Calculated properties

Al1 Fe2 Mn1 in F-43m was studied in r2SCAN-L (remark: not the ground state), where its formation energy from the elements equals -0.2 eV atom⁻¹.
Ag2 Ba2 O2 Se2 Zn1 in I4/mmm was studied in PBEsol, where its lowest optical-branch frequency at the BZ center (negative for an imaginary mode) equals 53.92 cm⁻¹.
Within MS-PBEl, Ag1 Ba2 Pt3 Sn4 in P-4m2 is found to have a formation energy from the elements of -0.7 eV atom⁻¹.
Ca2RuCoSn4 in Amm2 (+1% biaxial strain in the (001) plane) was studied in PBEsol, where its average DOS within approximately ±0.2 eV of the Fermi level equals 0.529 states/eV per atom, its elastic strain energy equals 2.311 meV/atom and its mean in-plane normal stress in the tension-positive convention equals 1.713 GPa.
Cr1 N4 Ti1 V2 in Imma (Imma-ordered, unlike-pair fraction 62%) was studied in MACE-MPA-0 (machine-learned potential), where its isotropic aggregate VS equals 4.005 km/s and its Debye temperature from elastic wave velocities equals 650.2 K.
FeVSb2O8F2 in P-1 (on the lattice of FeVP2O8F2) was studied in r²SCAN, where its net magnetic moment μ equals 0.3 μ_B/atom.
Within PBEsol, Ba2 Fe1 O6 Sc1 in Fm-3m is found to have an average volume per atom of 13 Å^3/atom.
ordered Mg₀.₂Zn₀.₈Se₀.₄Te₀.₆ in R3m (+1% uniaxial strain parallel to [11-20]) was studied in r²SCAN, where its average volume per atom equals 27 Å^3/atom.